First-principles data

formula & space group & case & functional & remark & result & measured \\
\hline
Nb2ZrN3 & No. 155 & - & N12 & - & density of states within about 0.4 eV of the Fermi energy 0.348 states/eV per atom & - \\
Ge2SeTe & Cm & (010) surface, 6.1 Å film & vdW-DF3-opt2 & - & ionization potential 5.3 eV & - \\
FeSb2O6 & P42/mnm & (100) surface, 7.0 Å film & HSE06 & doubtful: it includes the strain energy of another functional's geometry & surface energy γ 1.3 J/m^2 & - \\
B2 RuV & - & W_V, 1 in 16 & HISS & - & density of states within about 0.4 eV of the Fermi energy 0.637 states/eV per atom & - \\
β-Mn-type Al2Mo3C & - & - & PBEsol & - & unit-cell edge length a 6.821 Å & a = 6.862 Å (β-Mn type, polycrystal, synthesized at 4 GPa, measured at ambient pressure, powder XRD) \\
BaLaCuS3 & Pnma & Cl substituting for S (site 1 of 3), 1 in 24 & PBEsol & - & computed largest gap near E_F 0.974 eV; computed E_gap (HOMO-LUMO) 0.000 eV & - \\
Fe2ThSi2 & No. 139 & (100) slab, 6.0 Å film & MACE-MPA-0 (machine-learned potential) & - & surface energy γ 1.9 J/m^2 & - \\
Ni3PdCo2Fe6 & No. 10 & Ni_Fe^0 (next to 2 Co, 4 Fe, 5 Ni and 1 Pd), 24-atom cell & PBEsol & - & density of states within about 0.4 eV of the Fermi energy 0.989 states/eV per atom; spin polarisation near the Fermi level -37.15 %; net spin magnetization integrated over the cell 39.97 μ_B; maximum spin magnetic moment on a single atom 2.709 μ_B & - \\
Cu2TeBr6 & R-3 & - & PET-MAD-S 1.6+D3(BJ) (machine-learned potential) & - & incompressibility 17 GPa & - \\
Mo2Ti5C7 & No. 166 & - & vdW-DF3-opt1 & - & density of states within about 0.4 eV of the Fermi energy 0.294 states/eV per atom & - \\
Hf3Nb2C3N2 & I4/mmm & (001) surface, 11.3 Å film & r2SCAN+SOC & - & density of states within about 0.2 eV of the Fermi energy 0.318 states/eV per atom & - \\
Nb5Se4 & No. 87 & - & PBEsol & - & atomic volume 18 Å³/atom & - \\
La5Mg6Sr & No. 71 & - & PBEsol & - & atomic volume 31 Å³/atom & - \\
WTaSe2Te2 & No. 156 & V_Ta^0 (next to 6 Se), 36-atom cell, from the pure elements & rVV10 & doubtful: a reported test of magnetic order or of stability may not show what is said of it & formation energy 3.1 eV & - \\
CaSr5 & No. 189 & - & LDA & - & enthalpy of formation 0.0 eV atom⁻¹ & - \\
ordered Ca2AgIn0.5Ga0.5 & No. 166 & (11-20) slab, 13.0 Å film & LDA & - & density of states within about 0.2 eV of the Fermi energy 0.675 states/eV per atom & - \\
La2NSeF & No. 12 & - & vdW-DF3-opt1 & - & computed band gap E_g 2.0 eV & - \\
Ga3Al2As5 & C2/m & - & r2SCAN & - & density of states within about 0.4 eV of the Fermi energy 0.430 states/eV per atom & - \\
FeAsTe & P21/c & (010) surface, 6.0 Å film & r2SCAN & - & computed band gap E_g 0.2 eV & - \\
SrCaCu2P2 & P-3m1 & neutral Ca vacancy, 24-atom cell, from the pure elements & r2SCAN-L & doubtful: it includes the strain energy of another functional's geometry & formation energy 3.5 eV & - \\
Sc4C2SbTe & No. 187 & (11-20) slab, 8.6 Å film & TM & - & density of states within about 0.2 eV of the Fermi energy 0.195 states/eV per atom & - \\
AlNaSe2 & No. 12 & (001) slab, 11.3 Å film & TM & - & CBM depth below vacuum 3.4 eV & - \\
ordered Sb2Se0.5Te2.5 & No. 160 & P_Se, 1 in 4 & rev-vdW-DF2 & - & substitution energy E_sub 1.0 eV & - \\
body-centered cubic sodium & - & V_Na^0, 32-atom cell, from the pure elements & HSE06 & doubtful: it includes the strain energy of another functional's geometry & formation energy 0.3 eV & Na (bcc, Im-3m): vacancy formation energy = 0.4 eV (approximate, may include vacancy clusters) \\
NaTl2CrCl6 & P-3m1 & (10-10) surface, 6.0 Å film & r2SCAN+rVV10 & - & CBM depth below vacuum 4.1 eV & - \\
BiSnCs & No. 186 & (10-10) slab, 4.0 Å film & N12 & - & computed band gap E_g 0.3 eV & - \\
manganese selenide (MnSe) & No. 119 & - & PBEsol0 & - & computed largest gap near E_F 3.709 eV; computed E_gap (HOMO-LUMO) 3.709 eV; maximum spin magnetic moment on a single atom 4.392 μ_B & MnSe (NaCl type, Fm-3m): band gap = 2.5 eV \\
Sc8Se3S4 & No. 12 & P_S (site 3 of 3), 1 in 8 & HSE06 & - & density of states within about 0.4 eV of the Fermi energy 0.365 states/eV per atom & - \\
NbTa2CrC4 & No. 160 & - & r2SCAN+rVV10 & - & density of states within about 0.4 eV of the Fermi energy 0.307 states/eV per atom; spin polarisation near the Fermi level 0.30 %; maximum spin magnetic moment on a single atom 2.234 μ_B & - \\
Nb10Mo & C2/m & neutral Nb vacancy (site 2 of 5), 33-atom cell & r2SCAN & - & average outward movement of the atoms coordinating the defect site -0.041 Å; displacement d_max of the most displaced host atom 0.189 Å & - \\
Pd2YSi & No. 194 & V_Si^0, 32-atom cell, from the pure elements & r2SCAN+SOC & doubtful: it includes the strain energy of another functional's geometry & formation energy 2.4 eV & - \\
AgPt3La4 & No. 25 & Pb_Ag, 1 in 4 & optB88-vdW & - & density of states within about 0.4 eV of the Fermi energy 0.752 states/eV per atom & - \\